First-principles data

compound & space group & case & method & remark & result & expt. \\
\hline
beta-Si$_3$N$_4$ & #176 & vanadium atom occupying a Si lattice site, charge +1, atom: N with 2 Si at 1.77 Å and 1 V at 1.80 Å, 1.8 Å from the defect & r2SCAN & - & QTAIM atomic charge of N in the ground state -1.87 e; defect-induced change in the Bader charge on nitrogen 0.44 e & - \\
amorphous In-Ga-Zn oxide (In:Ga:Zn = 4:2:3) & - & O atom (neighbours In at 2.18 Å (which has 5 O), In at 2.20 Å (6 O), In at 2.28 Å (4 O), In at 2.30 Å (6 O); 5.05 Å from the defect) at an O vacancy (charge +1; the missing O was bonded to 2 In and 2 Zn; nearest metals In at 2.0 Å, Zn at 2.2 Å, Zn at 2.6 Å, In at 3.2 Å and In at 3.5 Å) & r2SCAN & not checked against measurements; a learned potential made the glass; it may ionize in a larger cell; this form is never the stable one in HSE06 & ¹⁷O Fermi contact term -86.0 MHz; oxygen-17 principal hyperfine parameter A of smallest magnitude -79.0 MHz; principal ¹⁷O HFCC (middle in magnitude) -79.0 MHz; largest-magnitude principal value of the ¹⁷O hyperfine tensor -102 MHz & - \\
reaction Zr(N(CH3)2)3* → Zr(N(CH3)2)2* + N(CH3)2* on Si-terminated ZrSi2(021) (axes c < a < b) & - & - & rev-vdW-DF2 & this method puts whole depositions too far uphill & reaction energy for separately adsorbed reactants and products -0.75 eV & - \\
α-cristobalite SiO2(101) with 4.9 single silanols per nm² & - & reaction O-WCl4* + H2O → O-WCl3(OH)* + HCl (co-reactant's ligand exchange; following O-H* + WCl5 → O-WCl4* + HCl; the grafted W is bonded to one O and one OH of the surface), 1.63 nm² cell & RPBE//r²SCAN+rVV10 & not checked against measurements & precursor-state adsorption energy before reaction (negative = bound) -0.98 eV; reaction energy after desorption of the gaseous product, relative to the separated reactants -0.29 eV; E$_{rxn}$ at the most stable site found (separated products vs. separated reactants) -0.18 eV; reaction energy from separated reactants to adsorbed products, before desorption -0.02 eV; desorption energy of the gaseous product -0.27 eV & - \\
Pt & #225 & shear displacement of 1/6[11$\bar{2}$] across the (111) slip plane, under 3% compressive strain along the plane's normal, counting the work against that constant stress & r2SCAN & not checked against measurements & unstable stacking-fault energy, relaxed only along the normal 457 mJ/m²; fraction of the full slip at which the generalized stacking fault energy peaks, relaxed only along the normal 0.77; ideal shear strength (atoms relaxed only normal to the slip plane) 6.40 GPa; generalized stacking fault energy (GSFE) at the end of the slip path, relaxed only normal to the fault plane 435 mJ/m² & - \\
isolated Cu adatom on clean m-HfO$_2$($\bar{1}$11) & - & - & transition-state theory on HSE06//r²SCAN+rVV10 with r²SCAN+rVV10's prefactor & the same calculation in r2SCAN+rVV10 missed its lab check on barriers & per-path rate constant for hopping in the lowest-barrier direction at 25 °C 29 s⁻¹; per-path rate constant for hopping in the lowest-barrier direction at 100 °C 5500 s⁻¹; per-path rate constant for hopping in the lowest-barrier direction at 250 °C 2.2e+06 s⁻¹; per-path rate constant for hopping in the lowest-barrier direction at 400 °C 6e+07 s⁻¹ & - \\
Si & - & $\mathrm{Cu_{Si}}$ & G0W0 from r²SCAN + r²SCAN relaxation energies & less sure for a partly filled d or f shell; a charge may not be stable; not converged with the cell's size; not checked against measurements & (−/2−) CTL above the VBM 1.14 eV & Si (Fd-3m): defect level below the conduction band 0.16 eV (for Cu, double acceptor, substitutional) \\
Si solute at the (11$\bar{2}$3)[1$\bar{1}$00] symmetrical tilt grain boundary in hcp Ru & - & most stable site, one solute atom per 0.83 nm² & r2SCAN & - & shortest Si–Ru interatomic distance involving the solute 2.45 Å; Bader charge on the Si solute atom 0.51 e; site volume of the Si solute from Voronoi tessellation 14.1 Å3 & - \\
a-InGaZnO$_4$ model prepared by cooling at 3 K/ps & - & O atom (bonded to 1 Ga and 2 Zn; 2.99 Å from the defect) at an O vacancy holding one H (charge -1; as H on metal; the missing O was bonded to 1 Ga and 3 Zn; nearest metals Zn at 2.0 Å, Ga at 2.0 Å, In at 2.1 Å, Zn at 2.8 Å and Ga at 2.9 Å) & r2SCAN & such values missed their lab check; a learned potential made the glass; metals trap two of the electrons, and in HSE06 such forms are almost never as stable as charge +1 & oxygen-17 quadrupolar coupling C_Q 3.71 MHz; electric field gradient asymmetry parameter 0.52 & - \\
the gas-phase dissociative electron attachment e⁻ + AlCl2(NEtMe) → AlCl2⁻ + NEtMe & - & - & B2GP-PLYP-D3(BJ)//ωB97X-D3(BJ) & not checked against measurements & thermochemical onset at 0 K 1.74 eV & - \\
Al(C2H5)2(acac) adsorbed on Al/Ni-terminated NiAl(110) & - & acac: acetylacetonate & detailed balance with unit sticking on rev-vdW-DF2 & this method missed its lab check on binding energies & log10 k$_{des}$ (s⁻¹) at 200 °C 9.6; log10 k$_{des}$ (s⁻¹) at 300 °C 11.6; log10 k$_{des}$ (s⁻¹) at 400 °C 12.9 & - \\
a-Ga$_2$O$_3$ & - & O atom (bonded to 3 Ga; 3.55 Å from the defect) at an O vacancy (charge 0; the missing O was bonded to 3 Ga; nearest metals Ga at 1.6 Å, Ga at 1.6 Å, Ga at 1.9 Å, Ga at 3.4 Å and Ga at 3.5 Å) & r2SCAN & not checked against measurements; a learned potential made the glass; with the core hole its sign may differ & O 1s binding energy shift without final-state effects, relative to the O average in the defect-free film 0.85 eV; initial-state O 1s core-level binding energy shift relative to the same atom in the defect-free structure -0.02 eV & - \\